formula & theory & remark & Ti-I distance in the transition state (breaking bond) [Å] & I-Si distance in the transition state (forming bond) [Å] & magnitude of the transition state's imaginary frequency (rigid slab) [cm-1] & net Bader charge on the adsorbate in the transition state [e] & zero-point correction to the forward barrier [eV] \\
\hline
the reaction TiI4* + SiCl3* → TiI3* + SiCl3I* on Si-terminated C49-TiSi2(021) (axes a < c < b) & rev-vdW-DF2 & close to its periodic image, so may depend on the cell's size; further bonds break past the saddle & 3.08 & 2.66 & 68 & -0.75 & -0.03 \\